Computed values

formula & space group & case & functional & isotropic ¹⁷O hyperfine coupling a [MHz] & axial ¹⁷O hyperfine coupling b (A∥ = a + 2b) [MHz] & quadrupole coupling eQVzz/h of ¹⁷O [MHz] & field-gradient asymmetry η & net spin on the atom (in its Voronoi cell) [electrons] & net s spin on the atom (in its PAW sphere) [electrons] \\
\hline
alpha-quartz SiO2 & P3221 & Cu on Si's site, charge -2, spin 1/2, about C2 symmetry, nucleus: O with 1 Si at 1.55 Å and 1 Cu at 1.87 Å, 1.87 Å from the atom with the most spin, mean of 2 alike & HSE & -21.5 & -8.32 & -3.04 & 0.66 & 0.044 & 0.003 \\